First-principles data

Compound, Case, Functional, Net number of unpaired spins (0.35 Å apart), Net number of unpaired spins (0.45 Å apart), Net number of unpaired spins (0.5 Å apart), Net number of unpaired spins (0.6 Å apart), Net number of unpaired spins (0.7 Å apart), Net number of unpaired spins (1 Å apart)
single gas-phase pair of neutral Ru and W atoms, "lowest-lying state found, unrestricted orbitals", scalar-relativistic r²SCAN, 2, 4, 4, 4, 4, 2